compound  space group  case  functional  remark  result
Ti2GaN  P63/mmc  Sb substituting for Ga, 1 in 8  MS1  doubtful: it includes the strain energy of another functional's geometry  energy of substitution 0.59 eV
B₆P₅As  #8  neutral native As interstitial, simulation box of 24 atoms  rev-vdW-DF2  -  computed E_LUMO − E_HOMO 0.000 eV
NbSn3S8  P2/m  -  mTASK  -  mean density of states in a window of roughly ±0.4 eV centred on EF 0.162 states/eV per atom
ZnIr₃(100) surface  #139  slab thickness = 5.7 Å  PET-OMAD-S (machine-learned potential)  -  surface energy 2.60 J/m²
Ga₆AuRu₅(001) surface  #71  slab thickness = 6.4 Å  hybrid DFT (HSE06)  doubtful: it includes the strain energy of another functional's geometry  surface energy 2.05 J/m²
NiPtRhW  #119  substitutional Zn impurity at the Pt site, 1 out of 8  DFT (r2SCAN)  -  length of lattice vector a 3.790 Å; c-axis length 7.599 Å; doped-site bond distance d_avg, averaged over the 12 nearest neighbours 2.662 Å; relative change in volume per atom -0.384 %
AlIn₄ScN₆  #5  -  DD-r²SCANH  -  computed largest energy gap near the Fermi level 2.387 eV; computed E_LUMO − E_HOMO 2.387 eV
AlInCaF₆  #149  substitutional Cu impurity at the Ca site, 1 out of 6  hybrid DFT (HSE06)  -  energy of substitution 6.59 eV